{"formula": "Nb5Ir4Pt", "sg": "P4/mmm", "xc": "r²SCAN", "average imaginary part of the interband relative permittivity (800–2500 nm)": 26}